When the Zn-decorated bcc Mo Σ11(332)[1-10] symmetric tilt GB (substituted for Mo, areal solute concentration 4.3 atoms/nm²) is calculated with DFT-r2SCAN, the d_min(Zn-Mo) is 2.52 angstrom, the Bader-analysis charge state of the zinc solute (negative = electrons gained) is -0.35 e and the increase in normal expansion over the pure, solute-free grain boundary is -0.13 angstrom.